Calculated properties

1. a-In–Ga–Zn–O with cation ratio In:Ga:Zn = 1:4:1, O atom (neighbours Ga at 1.85 Å (which has 4 O), Ga at 2.01 Å (5 O), In at 2.04 Å (6 O)), defect-free quenched configuration #7: r2SCAN ΔSCF (remark: not checked against measurements; a learned potential made the glass) O 1s core-level binding energy shift relative to the O average in the defect-free film -0.34 eV
2. bare wurtzite ZnO(10-10), O atom (in C9H21O3Ti; bonded to C and Ti) of the adsorbed product of the step Ti(OiPr)4 → Ti(OiPr)3* + OiPr*, coverage 0.75 per nm²: PBEsol ΔSCF on r2SCAN+rVV10 geometries (remark: not checked against measurements; the product may have lower forms) core-level O 1s binding-energy shift relative to O bonded to C and Ti in gaseous Ti(OiPr)4 0.70 eV
3. orthorhombic Hf0.5Zr0.5O2 film between (001)-oriented tungsten electrodes, with 6.0 extra oxygen atoms per square nanometer, O atom (bonded to 2 Zr at 2.11 to 2.18 Å and 1 W at 2.11 Å; 1.8 Å from the defect's centre; 2.0 Å into the orthorhombic Hf0.5Zr0.5O2 from the electrode's outer plane that the polarization points towards) at an O vacancy (2.1 Å into the orthorhombic Hf0.5Zr0.5O2 from the electrode's outer plane that the polarization points towards) in a stack: r2SCAN ΔSCF (remark: atoms' shifts narrowly missed their lab check; one small model of the interface; the stack has a lower, rebuilt form; the shift's zero is unsure by a few tenths of an eV) O 1s core-level binding energy shift, referenced to the mean line 3 to 5.5 Å from the metal in orthorhombic Hf0.5Zr0.5O2 without the defect -0.32 eV
4. amorphous In-Zn oxide (In:Zn = 2:1), O atom (neighbours Zn at 2.06 Å (which has 4 O), In at 2.17 Å (5 O), In at 2.18 Å (6 O), In at 2.18 Å (5 O); 3.25 Å from the defect) at an O vacancy (charge 0; the missing O was bonded to 3 In and 1 Zn; nearest metals In at 1.6 Å, Zn at 1.8 Å, In at 2.0 Å, In at 2.9 Å and In at 3.7 Å): HSE06 ΔSCF on r2SCAN geometries (remark: not checked against measurements; a learned potential made the glass; includes a lasting rearrangement of the glass) O 1s core-level binding energy shift relative to the O average in the defect-free film 0.01 eV
5. baddeleyite-type hafnium dioxide, F_i-Lu_Hf complex, charge -2, atom: O with 2 Hf at 2.00 to 2.08 Å, 1 Lu at 2.22 Å, 1 F at 2.31 Å and 1 O at 2.43 Å, 2.2 Å from the defect: HSE06 ΔSCF on r2SCAN geometries (remark: such values missed their lab check) O 1s binding energy shift with respect to the corresponding site in the pristine bulk -1.11 eV, O 1s XPS chemical shift vs. the mean of all oxygen sites in the defect-free crystal -1.37 eV
6. a-In–Ga–Zn–O with cation ratio In:Ga:Zn = 10:1:1, O atom (neighbours Zn at 1.96 Å (which has 4 O), In at 2.15 Å (5 O), In at 2.27 Å (6 O), In at 2.33 Å (6 O); 2.14 Å from the defect) at an O vacancy (charge +2; the missing O was bonded to 2 In and 2 Zn; nearest metals Zn at 2.2 Å, In at 2.3 Å, In at 2.5 Å, Zn at 2.5 Å and In at 3.4 Å): HSE06 ΔSCF on r2SCAN geometries (remark: not checked against measurements; a learned potential made the glass; without the cell's charged background, about 0.2 eV higher per unit of positive charge) O 1s core-level binding energy shift relative to the O average in the defect-free film -0.06 eV
7. amorphous HfO2 film on amorphous InGa3Zn2O8, O atom (bonded to 1 Sn at 1.92 Å, 1 Ga at 1.92 Å and 1 In at 2.07 Å; bonded to the added Sn; 2.3 Å into the amorphous InGa3Zn2O8 from the interface) at Sn on Ga's site with added H (charge +2; 2.3 Å into the amorphous InGa3Zn2O8 from the interface) in a stack: r2SCAN ΔSCF on HSE06 geometries (remark: atoms' shifts narrowly missed their lab check; one small model of the interface; includes a wider rearrangement of the stack; atoms move off their sites) XPS binding-energy shift of O 1s from the same atom's defect-free value 0.42 eV
8. monoclinic HfO2(001)/amorphous SiO2 stack, O atom (bonded to 3 Si at 1.77 to 1.88 Å; 2.2 Å from the defect's centre; 2.6 Å into the amorphous SiO2 from the interface) at an O vacancy (charge +2; 4.6 Å into the amorphous SiO2 from the interface) in a stack: HSE06 ΔSCF (remark: atoms' shifts narrowly missed their lab check; one small model of the interface) XPS binding-energy shift of O 1s from the same atom's defect-free value 3.17 eV
9. monoclinic ZrO2(010) between TiN(001) electrodes with 5.5 more O per nm², O atom (bonded to 1 Ti at 1.95 Å and 2 Zr at 1.99 to 2.49 Å; 2.8 Å from the defect's centre; 2.0 Å into the monoclinic ZrO2(010) from the electrode's outer plane) at F on N's site (in the electrode's outer plane) in a stack: r2SCAN ΔSCF (remark: atoms' shifts narrowly missed their lab check; one small model of the interface; the shift's zero is unsure by a few tenths of an eV) O 1s core-level shift relative to the mean binding energy 3 to 5.5 Å from the metal in defect-free monoclinic ZrO2(010) -0.87 eV
10. amorphous Ga2O3, O atom (of a hydroxyl; neighbours Ga at 1.83 Å (which has 4 O), Ga at 2.03 Å (6 O); H at 0.978 Å; 0.98 Å from the defect) at interstitial H (charge -1; as a hydroxyl; nearest metals Ga at 2.3 Å, Ga at 2.5 Å, Ga at 2.7 Å, Ga at 2.8 Å and Ga at 3.0 Å): r2SCAN ΔSCF (remark: a learned potential made the glass; metals trap two of the electrons; includes a lasting rearrangement of the glass; without the cell's charged background, about 0.2 eV higher per unit of positive charge) O 1s core-level binding energy shift relative to the O average in the defect-free film 0.95 eV
11. hydroxylated rutile-phase SnO2(110) with 4.7 on-top OH and 4.7 bridging OH per square nanometre, O atom (in C2H3O2; bonded to C, and to Sn of the surface) of the adsorbed product of the step OH* + AcOH → OAc* + H2O, 0.78 nm⁻² coverage: r2SCAN ΔSCF on r2SCAN+rVV10 geometries (remark: not checked against measurements; the product may have lower forms) O 1s binding energy shift relative to O bonded to C in gas-phase AcOH -1.00 eV, initial-state contribution to the O 1s core-level shift relative to O bonded to C in gas-phase AcOH 0.92 eV, screening contribution to the O 1s binding energy shift with respect to O bound to C in gaseous AcOH -1.92 eV
12. Al2O3/Al0.25Ga0.75N(0001), O atom (bonded to 3 Al at 1.75 to 1.89 Å; 1.9 Å from the defect's centre; 3.0 Å into the amorphous Al2O3 from the interface at the Ga face (0001) of Al0.25Ga0.75N) at an O vacancy (charge +2; 2.7 Å into the amorphous Al2O3 from the interface at the Ga face (0001) of Al0.25Ga0.75N) in a stack: PBEsol ΔSCF on HSE06 geometries (remark: atoms' shifts narrowly missed their lab check; one small model of the interface; the glass has partly ordered) XPS binding-energy shift of O 1s from the same atom's defect-free value 1.71 eV, initial-state O 1s binding energy shift relative to the same atom in the defect-free structure 1.87 eV, final-state term of ΔE_B(O 1s) relative to the same atom in the defect-free model -0.16 eV
13. indium zinc oxide (amorphous, 5 In per 1 Zn), O atom (neighbours In at 2.15 Å (which has 5 O), In at 2.24 Å (6 O), In at 2.37 Å (4 O), In at 2.45 Å (6 O); 3.46 Å from the defect) at an O vacancy holding one H (charge -1; as H on metal; the missing O was bonded to 3 In; nearest metals In at 1.7 Å, In at 1.9 Å, In at 2.3 Å, Zn at 3.0 Å and In at 3.8 Å): HSE06 ΔSCF on r2SCAN geometries (remark: not checked against measurements; a learned potential made the glass; it may ionize in a larger cell; metals trap two of the electrons, and in HSE06 such forms are almost never as stable as charge +1; without the cell's charged background, about 0.2 eV higher per unit of positive charge) O 1s core-level binding energy shift relative to the O average in the defect-free film -0.38 eV
14. amorphous Ga-Zn oxide (Ga:Zn = 1:2), O atom (neighbours Zn at 1.88 Å (which has 4 O), Zn at 1.89 Å (3 O), Zn at 1.91 Å (4 O); 3.21 Å from the defect) at an O vacancy (charge 0; the missing O was bonded to 1 Ga and 3 Zn; nearest metals Zn at 1.6 Å, Zn at 1.7 Å, Ga at 1.8 Å, Zn at 2.3 Å and Zn at 3.5 Å): r2SCAN ΔSCF (remark: not checked against measurements; a learned potential made the glass) O 1s core-level binding energy shift relative to the O average in the defect-free film -0.73 eV
15. indium gallium oxide (amorphous, 1 In per 2 Ga), O atom (of a hydroxyl; neighbours Ga at 1.85 Å (which has 4 O), In at 2.25 Å (4 O); H at 0.973 Å; 0.97 Å from the defect) at interstitial H (charge -1; as a hydroxyl; nearest metals Ga at 2.5 Å, Ga at 2.6 Å, In at 2.7 Å, In at 3.2 Å and Ga at 3.2 Å): LAK ΔSCF on r2SCAN geometries (remark: a learned potential made the glass; metals trap two of the electrons, and in HSE06 such forms are almost never as stable as charge +1; without the cell's charged background, about 0.2 eV higher per unit of positive charge) O 1s core-level binding energy shift relative to the O average in the defect-free film 1.02 eV
16. clean hexagonal La2O3(0001), surface O atom (bonded to 4 La; 0.8 Å below the adsorbate-free surface's top heavy atom) beside reacted HF (split into F (on La) and H (on O)), 0.83 nm⁻² coverage: HSE06 ΔSCF on r2SCAN+rVV10 geometries (remark: its lab check passed, but had no case like this; the substrate's O line converged slowly; other products may be lower; a little less sure, as it converged slowly) oxygen 1s core-electron binding energy shift (ΔCEBE) from the same level in the substrate -0.02 eV
17. amorphous InGaZnO4 with an amorphous SiO2 overlayer (model #2), O atom (bonded to 1 H at 0.97 Å, 2 Zn at 2.00 to 2.10 Å and 1 In at 2.24 Å; bonded to the added H; 2.6 Å into the amorphous InGaZnO4 from the interface) at an O vacancy with added H and F (charge +2; 0.9 Å into the amorphous InGaZnO4 from the interface) in a stack: r2SCAN ΔSCF on HSE06 geometries (remark: atoms' shifts narrowly missed their lab check; one small model of the interface) O 1s core-electron binding energy shift (ΔCEBE), zeroed at the interior average of the amorphous InGaZnO4 film without the defect 2.62 eV
18. uncovered (100) face of copper, O atom (bonded to H and C) of intact adsorbed HCOOH, 0.99 nm⁻² coverage: PBEsol ΔSCF on r2SCAN+rVV10 geometries (remark: not checked against measurements) O 1s CLS with the bare substrate's work function added, vs. gaseous HCOOH (O site bonded to H and C) -2.44 eV
19. HfO2 on SiO2/Si(110), O atom (bonded to 4 Hf at 2.11 to 2.31 Å; 0.2 Å from the defect's centre; 2.9 Å into the amorphous HfO2 from the SiO2/HfO2 interface nearest the channel's upper face) at an O vacancy (charge +2; 2.9 Å into the amorphous HfO2 from the SiO2/HfO2 interface nearest the channel's upper face) in a stack: HSE06 ΔSCF (remark: atoms' shifts narrowly missed their lab check; one small model of the interface; atoms move off their sites; the defect has rebonded away from its first site; includes this model's interface dipole) O 1s core-level shift relative to the mean binding energy inside the defect-free amorphous SiO2 on the channel's upper face -0.49 eV
20. hydroxylated α-Al2O3(0001), with 15.3 bridging OH per nm², surface O atom (bonded to 2 Al, and to Ga of the adsorbate; accepting an H bond from O; level with the adsorbate-free surface's top heavy atom) beside the adsorbed product of the step O-H* + GaEt3 → O-GaEt2* + C2H6, coverage 0.73 per nm²: HSE06 ΔSCF on r2SCAN+rVV10 geometries (remark: its lab check passed, but had no case like this; the product may have lower forms) oxygen 1s core-electron binding energy shift (ΔCEBE) from the same level in the substrate -0.32 eV
21. amorphous Al2O3 on amorphous In3GaZn2O8, O atom (bonded to 3 Al at 1.77 to 1.88 Å; 2.4 Å from the defect's centre; 2.7 Å into the amorphous Al2O3 from the interface) at an O vacancy (charge +2; 3.3 Å into the amorphous Al2O3 from the interface) in a stack: HSE06 ΔSCF (remark: atoms' shifts narrowly missed their lab check; one small model of the interface; includes a wider rearrangement of the stack) O 1s core-electron binding energy shift (ΔCEBE), zeroed at the interior average of the amorphous Al2O3 film without the defect 1.23 eV
22. a-In–Ga–Zn–O with cation ratio In:Ga:Zn = 2:1:2, O atom (of a hydroxyl; neighbours Zn at 2.13 Å (which has 5 O), In at 2.21 Å (6 O), Zn at 2.21 Å (5 O); H at 0.965 Å; 0.96 Å from the defect) at interstitial H (charge -1; as a hydroxyl; nearest metals In at 2.7 Å, Zn at 2.7 Å, Zn at 2.7 Å, Ga at 2.9 Å and Zn at 3.0 Å): r2SCAN ΔSCF (remark: a learned potential made the glass; metals trap two of the electrons, and in HSE06 such forms are almost never as stable as charge +1; includes a lasting rearrangement of the glass; without the cell's charged background, about 0.2 eV higher per unit of positive charge) O 1s core-level binding energy shift relative to the O average in the defect-free film 1.07 eV
23. OH-terminated α-cristobalite SiO2(101) bearing 4.9 single Si–OH groups per square nanometer, O atom (in C8H19HfN2O2; bonded to C and Hf; one of 2 alike) of the adsorbed product of the step O-Hf(NEtMe)3* + AcOH → O-Hf(NEtMe)2(OAc)* + HNEtMe (earlier: Hf(NEtMe)4 binds at O-H and loses NEtMe as HNEtMe), 0.61 nm⁻² coverage: HSE06 ΔSCF on r2SCAN+rVV10 geometries (remark: not checked against measurements; the product may have lower forms) O 1s binding energy shift relative to O bonded to C in gas-phase AcOH -0.52 eV
24. SiO2 on (111) silicon (model 2), O atom (bonded to 2 Si at 1.61 to 1.66 Å with an angle of 140°; 3.8 Å from the defect's centre; at the interface) at a Si dangling bond (backed by three Si, a centre of the Pb family) (charge 0; spin moment 1 μB; 1.6 Å into the Si from the interface) in a stack: r2SCAN ΔSCF on HSE06 geometries (remark: atoms' shifts narrowly missed their lab check; one small model of the interface; the mean of any spin-split line) XPS binding-energy shift of O 1s from the same atom's defect-free value -0.01 eV
25. hydrogen-terminated silicon (111) with one hydrogen atom on each outermost silicon atom, O atom (in ClOS; bonded to S, and to Si of the surface) of reacted SOCl2 (split into ClOS (on Si) and Cl (on Si)), 0.87 nm⁻² coverage: HSE06 ΔSCF on r2SCAN+rVV10 geometries (remark: not checked against measurements; other products may be lower) O 1s binding energy shift relative to O bonded to S in gas-phase SOCl2 -2.38 eV
26. indium gallium oxide (amorphous, 3 In per 1 Ga), O atom (neighbours Ga at 1.97 Å (which has 5 O), In at 2.24 Å (4 O), In at 2.24 Å (6 O), In at 2.28 Å (5 O); 2.61 Å from the defect) at an O vacancy (charge 0; the missing O was bonded to 3 In and 1 Ga; nearest metals In at 1.7 Å, In at 2.0 Å, Ga at 2.4 Å, In at 2.7 Å and In at 3.6 Å): LAK ΔSCF on r2SCAN geometries (remark: not checked against measurements; a learned potential made the glass) O 1s core-level binding energy shift relative to the O average in the defect-free film 0.24 eV
27. indium gallium oxide (amorphous, 1 In per 5 Ga), O atom (neighbours Ga at 1.83 Å (which has 4 O), Ga at 1.97 Å (5 O), In at 2.07 Å (4 O); 2.43 Å from the defect) at an O vacancy holding one H (charge +1; as H on metal; the missing O was bonded to 1 In and 2 Ga; nearest metals Ga at 1.7 Å, In at 2.2 Å, Ga at 2.8 Å, Ga at 3.0 Å and Ga at 3.3 Å): LAK ΔSCF on r2SCAN geometries (remark: not checked against measurements; a learned potential made the glass; includes a lasting rearrangement of the glass; without the cell's charged background, about 0.2 eV higher per unit of positive charge) O 1s core-level binding energy shift relative to the O average in the defect-free film 0.46 eV
28. a-In–Ga–Zn–O with cation ratio In:Ga:Zn = 1:3:2, O atom (neighbours Ga at 1.86 Å (which has 4 O), Zn at 2.03 Å (4 O), Zn at 2.11 Å (4 O), In at 2.27 Å (6 O)), defect-free quenched configuration #8: HSE06 ΔSCF on r2SCAN geometries (remark: not checked against measurements; a learned potential made the glass) O 1s core-level binding energy shift relative to the O average in the defect-free film 0.16 eV
29. zirconium orthosilicate [I4_1/amd], V_O-P_Si complex, charge -3, atom: O with 1 P at 1.68 Å and 2 Zr at 2.16 to 2.36 Å, 1.5 Å from the defect: r2SCAN ΔSCF (remark: such values missed their lab check) ΔBE(O 1s) vs. defect-free bulk -1.20 eV, initial-state term of ΔE_B(O 1s) (defective minus perfect crystal) -0.60 eV, final-state term of the O 1s CLS (referenced to the defect-free bulk) -0.60 eV
30. a-In–Ga–Zn–O with cation ratio In:Ga:Zn = 1:1:2, O atom (of those within 4 Å) whose 1s level changes most at an O vacancy (charge 0): HSE06 ΔSCF on r2SCAN geometries (remark: not checked against measurements; a learned potential made the glass; some sites may ionize in a larger cell; some sites aren't minima in HSE06; some sites include a lasting rearrangement of the glass) O 1s XPS binding-energy shift from the element's mean in the defect-free film (32-site average) -0.08 eV, O 1s binding energy minus its mean over O atoms in the defect-free film, lowest of 32 sites -1.23 eV, maximum ΔE_B(O 1s) over 32 sites, referenced to the mean for O in the defect-free film 0.81 eV, 1σ width of the O 1s core-level shift (CLS) distribution for 32 sites 0.48 eV, relative O 1s binding energy (O mean in the defect-free film set to zero), mean across the 4 sites with 2 Ga + 1 Zn coordination 0.21 eV, relative O 1s binding energy (O mean in the defect-free film set to zero), mean across the 3 sites with 1 Ga + 3 Zn coordination 0.35 eV
31. indium zinc oxide (amorphous, 1 In per 2 Zn), O atom (of a hydroxyl; neighbours Zn at 2.02 Å (which has 4 O), In at 2.15 Å (6 O), In at 2.26 Å (6 O); H at 1.003 Å; 1.0 Å from the defect) at interstitial H (charge +1; as a hydroxyl; nearest metals Zn at 2.2 Å, Zn at 2.5 Å, In at 2.6 Å, In at 2.6 Å and In at 2.8 Å): HSE06 ΔSCF on r2SCAN geometries (remark: a learned potential made the glass; without the cell's charged background, about 0.2 eV higher per unit of positive charge) O 1s core-level binding energy shift relative to the O average in the defect-free film 1.22 eV
32. amorphous Al2O3 film on amorphous InGaZn4O7, O atom (bonded to 2 Al at 1.78 to 1.92 Å and 2 Zn at 2.02 to 2.15 Å; 2.7 Å from the defect's centre; 0.2 Å into the amorphous Al2O3 from the interface) at an O vacancy with added F (charge +1; 2.1 Å into the amorphous Al2O3 from the interface) in a stack: r2SCAN ΔSCF on HSE06 geometries (remark: atoms' shifts narrowly missed their lab check; one small model of the interface) O 1s core-electron binding energy shift (ΔCEBE), zeroed at the interior average of the amorphous Al2O3 film without the defect 0.26 eV